First-principles data

- amorphous InGaZnO4 quenched at 3 K/ps, In atom (bonded to 6 O; 2.83 Å from the defect) at interstitial H (charge -1; as H on metal; nearest metals Zn at 1.6 Å, Zn at 1.9 Å, In at 2.5 Å, Zn at 2.7 Å and In at 2.8 Å): DFT (r2SCAN) (remark: such values missed their lab check, which had only other elements; a learned potential made the glass; usually not the lowest form at this charge; includes a lasting rearrangement of the glass) QCC C_Q for In-115 257 MHz, EFG asymmetry parameter η 0.68